| compound | symmetry | case | functional | remark | result | measured |
|---|---|---|---|---|---|---|
| β-MgPd3 | Pm-3m | Ce_Mg, Ce doping level: 25% | r²SCAN | - | lattice constant a 3.981 Å; mean distance from the doped site to its 12 nearest neighbours 2.850 Å; change in volume per atom 3.817 % | - |
| MgZnSn2O6 | R3 | - | RPBE | - | calculated band gap 1.81 eV | - |
| Sr3CaZn2N4 | Amm2 | - | PBEsol | doubtful | static dielectric constant 22.7 | - |
| orthorhombic Pb3BaHF7 | Amm2 | - | PBE | - | calculated band gap 3.52 eV | - |
| WMoSe3Te | P3m1 | neutral W-on-Te antisite, 24-atom cell | B3LYP | doubtful | calculated widest gap near the Fermi level 0.584 eV; calculated gap between filled and empty levels 0.584 eV | - |
| orthorhombic Ru2CoNi | Pmmm | (110) surface, slab thickness = 6.3 Å | PBE | doubtful: it includes the strain energy of another functional's geometry | surface energy 2.05 J/m² | - |
| orthorhombic HfZrAs3Se | Cmm2 | P_As (5-fold site), 1 in every 12, with +3% equibiaxial strain parallel to (110) in the ordered crystal's frame | r²SCAN | doubtful: it includes the strain energy of another functional's geometry | substitution energy 0.00 eV | - |
| orthorhombic ordered Mg0.2Zn0.8O | Imm2 | Fe_Zn (site 2 of 2), Fe doping level: 12.5% | r²SCAN | doubtful: the moment doesn't fit the electron count, so bands are partly filled on this k-mesh | net spin moment of the cell 4.281 μB; largest spin moment on one atom 3.703 μB | - |
| AlN | Fm-3m | - | PBEsol | - | formation energy -1.39 eV per atom | AlN (P63mc): formation enthalpy = -318 kJ/mol (298.15 K) |
| chalcopyrite copper indium telluride | - | (110) surface, slab thickness = 6.6 Å | RPBE | doubtful: this method may have relaxed the cell to another structure than the given one | surface energy 0.22 J/m² | - |
| rhombohedral Ta2Ag3W3 | R-3m | - | r²SCAN | - | density of states within about 0.4 eV of the Fermi level 0.997 states/eV per atom | - |
| monoclinic CaCd2C3N6 | C2/m | - | mBJ | - | calculated widest gap near the Fermi level 4.228 eV; calculated gap between filled and empty levels 4.228 eV | - |
| cubic ordered Na1.25Li0.75O | P-43m | - | MACE-MPA-0 (machine-learned potential) | - | volume 12.6 Å³ per atom | - |
| rhombohedral BiSb3 | R3m | (11-20) surface, slab thickness = 4.4 Å | PET-OMAD-S (machine-learned potential) | - | surface energy 0.29 J/m² | - |
| orthorhombic ordered In0.5Ga0.5P0.75As0.25 | Cmm2 | - | revPBE | - | calculated band gap 0.44 eV | - |
| triclinic ordered YTa0.5Nb0.5O4 | P1 | - | HSE06@PBE | - | calculated widest gap near the Fermi level 4.736 eV; calculated gap between filled and empty levels 4.736 eV | - |
| monoclinic Ga2Al4PAs5 | Cm | neutral As_Al (site 4 of 4), 36-atom host supercell, chemical potentials taken from the elemental phases | PBE+D4 | doubtful: it includes the strain energy of another functional's geometry | formation energy 2.31 eV | - |
| rhombohedral CaPbTe2 | R-3m | (11-20) surface, slab thickness = 9.0 Å | PBEsol | - | surface energy 0.47 J/m² | - |
| monoclinic ordered Al0.25In0.25Ga0.5P0.75As0.25 | Pm | neutral V_As, simulation box of 32 atoms | HSE06 | doubtful | calculated widest gap near the Fermi level 0.652 eV; net spin moment of the cell 0.000 μB; largest spin moment on one atom 0.000 μB | - |
| silver | - | (001) film, approx. thickness 12 Å, Au instead of the outermost Ag | r²SCAN | - | work function 5.01 eV | - |
| Pb3SnGe2P6 | P31m | - | r²SCAN | doubtful: it includes the strain energy of another functional's geometry | energy of mixing from PbSnP2 and PbGeP2 in the P3m1 structure -4.361 meV/atom | - |
| rhombohedral ordered InP0.5Sb0.5 | R3m | - | LDA | - | density of states within about 0.4 eV of the Fermi level 0.073 states/eV per atom | - |
| tetragonal YSc2InN4 | P4mm | Ti_Sc (site 1 of 2), site fraction 1/8 | RPBE | - | calculated gap between filled and empty levels 0.000 eV | - |
| CeB6 | Pm-3m | (111) surface, 4.7 Å film | LDA | doubtful | density of states within about 0.2 eV of the Fermi level 0.896 states/eV per atom; spin polarisation near the Fermi level 63.22 % | - |
| orthorhombic Ti3NbSi8 | Amm2 | - | PBE | - | density of states within about 0.4 eV of the Fermi level 0.332 states/eV per atom | - |
| ruthenium | - | (10-10) surface, slab thickness = 9.3 Å | AM05 | - | density of states within about 0.2 eV of the Fermi level 1.246 states/eV per atom | - |
| rhombohedral ordered In0.8Al0.2P0.6As0.4 | R3m | - | PET-OMat-S (machine-learned potential) | - | lowest optical phonon at the zone centre (negative if imaginary) 34.46 cm⁻¹ | - |
| orthorhombic tantalum pentoxide | Cmmm | (010) surface, slab thickness = 12.9 Å | r2SCAN+rVV10 | - | electron affinity 4.49 eV | Ta2O5 (phase not stated): electron affinity = 3.3 eV |
| HfTiO4 | C2/m | (001) surface, 21.7 Å film | MACE-MPA-0 (machine-learned potential) | - | surface energy 0.86 J/m² | - |
| tetragonal silica | I-4 | (110) surface, slab thickness = 18.8 Å | PBE | - | mean distance to the nearest neighbour 1.622 Å; distance between the film's outermost nuclei 18.22 Å; shortest distance between two atoms 1.533 Å | - |
| trigonal NbSn3S8 | P-3m1 | sheet, 2 monolayers | vdW-DF-C09 | doubtful: the cells may differ in a second way, such as a distortion that only some of them made, so their differences needn't come from the stated change | density of states within about 0.2 eV of the Fermi level 0.329 states/eV per atom | - |
| diamond cubic Si | Fd-3m | (111) surface, 6.3 Å film, hydrogen-capped | revTPSS | - | ionization potential 5.02 eV | - |